As solute in (001)-oriented Si (−1.5% strain) in contact with Sb at Δμ = −0.1 eV / r2SCAN / surface energy per unit area: 0.416 J m⁻² / clearing chemical potential: -1.04 eV / average of the surface stress: -0.496 N/m / absolute chemical potential offset from the nearest phase boundary: 0.94 eV / segregation energy E_seg: -0.809 eV